According to a mean-field microkinetic model on RPBE//rev-vdW-DF2 (worse than guessing on published processes), thermal ALD of Ir on Ir(111) from Ir(CH2CHCH2)3, then N2O (doses: 10 Pa for 2 s then 100 Pa for 10 s, with 5 s purges) (remark: this model missed its lab check; the precursor already loosens a ligand as it lands; the model has no sink for the precursor's carbon, so any that stays limits growth; etching; that may be false, as this functional puts deposition too far uphill; etching may be this functional's error) has a net Ir growth per cycle (400 °C) of -0.82 atoms/nm². At the a mean-field microkinetic model on r²SCAN+rVV10//rev-vdW-DF2 (worse than guessing on published processes) level, thermal ALD of IrSi on Si-terminated IrSi(011) (axes b < a < c) from IrCp(CO)2, then Si2Cl6, then H2 (doses: 10 Pa for 2 s then 100 Pa for 10 s then 100 Pa for 10 s, with 5 s purges) (remark: this model missed its lab check; growth from the precursor alone may be false; the precursor already loosens a ligand as it lands; the model has no sink for the precursor's carbon, so any that stays limits growth; self-limited growth, off the film's composition) shows a net Ir growth per cycle (400 °C) of 4.0 atoms/nm² and a net Si growth per cycle (400 °C) of 0.90 atoms/nm².